First-principles data

[HSE06] W2RhCo [I4/mmm, tetragonal], Al_Co center, 1 in 8: D(E) averaged from about 0.4 eV below to about 0.4 eV above EF = 0.402 states/eV per atom